Calculated properties

We ran DFT (r2SCAN) on TaW2Mo2Si10 in I4/mmm and found that its mean density of states in a window of roughly ±0.4 eV centred on E_F is 0.157 states/eV per atom.

When Mn2Fe3Pd in C2/m is calculated with DFT (PBEsol) (remark: doubtful), the lowest ω_opt(Γ) (< 0 if imaginary) is 160.4 1/cm.

When the (100) surface of ScNiSi3 in Cmmm (3.8 Å film) is calculated with DFT (r2SCAN), the electron work function is 4.70 eV.

When PbF3 in Fm-3m is calculated with DFT (r2SCAN), the conduction-band effective mass is 0.47 mₑ.